r2SCAN+rVV10 gives amorphous In6Sb13Se81 (at.%) (remark: a learned potential made the glass; this method failed its lab check; its conductivities tend to be low) a thermal conductivity at 600 K from Allen-Feldman theory of 0.141 W m⁻¹ K⁻¹.
r2SCAN+rVV10 predicts that amorphous (SnO2)0.857(Al2O3)0.097(In2O3)0.046 (remark: a learned potential made the glass; this method failed its lab check; its conductivities tend to be low) has a thermal conductivity at 600 K from Allen-Feldman theory of 0.926 W m⁻¹ K⁻¹.